DFT results

Q: What does r2SCAN+rVV10 give for a free-standing (-111) film of 5 cation layers cut from monoclinic (P21/c) HfO2 (with 4 H2O taken up on each face per 44 Å² cell) (remark: not checked against measurements; some molecules are loosely bound and turn easily; sensitive to the arrangement of H)?
A: The Δd_1,2/d_bulk (cation layers counted from the higher-vacuum-level face) is -0.2 %, the Δd_2,3/d_bulk (cation layers counted from the higher-vacuum-level face) is 0.1 %, the Δd_3,4/d_bulk (cation layers counted from the higher-vacuum-level face) is 0.2 % and the Δd_4,5/d_bulk (cation layers counted from the higher-vacuum-level face) is -0.1 %.

Task: estimate the r2SCAN+rVV10 result for a free-standing (-111) slab of monoclinic (P21/c) ZrO2 with 5 cation layers (2 F in place of one O, substitution density 4 per 44 Å² on each surface) (remark: not checked against measurements).
Answer: percentage change from bulk in the separation of cation layers 1 and 2 (labelled from the surface inwards, mean of upper and lower faces) 5.2 % and percentage change from bulk in the separation of cation layers 2 and 3 (labelled from the surface inwards, mean of upper and lower faces) 0.1 %

Q: What does r2SCAN+rVV10 give for an unsupported 8-cation-layer (011) slab cleaved from ferroelectric o-Hf0.5Zr0.5O2 (Pca21) (polar c axis, alternating Hf/Zr planes, F⁻ and H⁺ added to the positive and negative faces respectively, 1 of each per 37 Å² surface cell) (remark: not checked against measurements)?
A: The interlayer relaxation between cation layers 1 and 2 relative to the bulk (numbered from the positive polar surface) is -21.5 %, the interlayer relaxation between cation layers 2 and 3 relative to the bulk (numbered from the positive polar surface) is 10.1 %, the interlayer relaxation between cation layers 3 and 4 relative to the bulk (numbered from the positive polar surface) is -3.1 %, the interlayer relaxation between cation layers 4 and 5 relative to the bulk (numbered from the positive polar surface) is 2.5 %, the interlayer relaxation between cation layers 5 and 6 relative to the bulk (numbered from the positive polar surface) is -2.3 % and the interlayer relaxation between cation layers 6 and 7 relative to the bulk (numbered from the positive polar surface) is 4.6 %.